Calculated properties

Li2SrSnSe4 in I-42m, (100) surface, 10.5 Å film
functional: PBEsol+D3(BJ)
EA: 4.00 eV

Ir4Rh4Ni in I4/mmm
functional: r²SCAN
average volume per atom: 13.6 Å³/atom

KHSe3 in P-1, (100) surface, 6.3 Å film
functional: HISS
VBM depth below vacuum: 5.41 eV

NaCl-type ScS, C(S) defect, 1 of 16 replaced
functional: LDA
density of states within about 0.4 eV of the Fermi energy: 0.535 states/eV per atom

Ta2VRu5(100) surface in Pbam, film 5.3 angstroms in thickness
functional: r²SCAN
surface energy γ: 3.11 J/m^2

TaNb2CN2 in P3m1, V(C)^× defect (site 1 of 2), simulation box of 48 atoms
functional: HSE03
density of states within about 0.4 eV of the Fermi energy: 0.271 states/eV per atom

Ca2Pd3AuSi4 in P-4m2, neutral Ca vacancy, 40-atom cell, from the pure elements
functional: WC
remark: doubtful: it includes the strain energy of another functional's geometry
formation energy: 4.11 eV

Co8Ni in I4/mmm, Ni(Co)^× defect (next to 11 Co and 1 Ni), simulation box of 27 atoms
functional: r²SCAN
mean radial displacement of the defect's first coordination shell (positive outward): 0.000 angstrom
largest displacement magnitude among host-lattice atoms: 0.005 angstrom

Ir4CuAl3 in Fmmm
functional: r2SCAN-L
calculated band gap E_g: 0.00 eV

CoPTe in Pbca
functional: r2SCAN+rVV10
hole effective mass m_h* harmonically averaged over directions: 0.509 m_e

Mn3Ge(10-11) surface in P63/mmc, film 9.0 angstroms in thickness
functional: GGA-PBEsol
remark: doubtful
density of states within about 0.2 eV of the Fermi energy: 1.026 states/eV per atom
DOS spin polarization near E_F: -2.14 %
maximum local spin moment: 2.541 Bohr magnetons

inverse Heusler Mn2CoGe(110) surface in F-43m, film 4.0 angstroms in thickness
functional: r²SCAN
remark: doubtful: the run may have ended in a false, metastable or unconverged electronic or spin state
DOS spin polarization near E_F: -22.03 %

Hf2S in P-3m1, Mo(Hf) defect, 1 of 18 replaced
functional: r2SCAN+SOC
density of states within about 0.4 eV of the Fermi energy: 0.396 states/eV per atom

SbS2, Bi(S) defect (next to 1 Sb) in a sheet, 1 of 20 replaced
functional: LDA
total spin moment per cell: 0.982 Bohr magnetons
maximum local spin moment: 0.131 Bohr magnetons

BaTa2As2O11 in R-3m
functional: HSE
calculated largest eigenvalue gap in the neighborhood of the Fermi level: 4.435 eV
calculated occupied-unoccupied gap: 4.435 eV

Cs2TeCl4Br2 in I4/mmm
functional: PET-OMAD-S (machine-learned potential)
remark: without LO-TO splitting
highest Γ-point phonon frequency: 264 cm^-1